Simulation summary

Compound	Symmetry	System	Theory	Remark	Density ρ [g/cm³]	Relative volume difference from the pristine crystal with the same number of sites (uncertain by 0.5 percentage points or more) [%]
Al3Sc	#221	Ga randomly substituted for Al, 33% of Al sites, equivalent to 25.0 per 100 total lattice sites	DFT (PBEsol)	-	4.18	-1.2
CuAl2	I4/mcm	randomly placed Hf atoms on Al sites, 2.9 per 100 lattice sites, or 4% of the Al sites	DFT (PBEsol)	many defects may have changed form on relaxing	4.95	0.8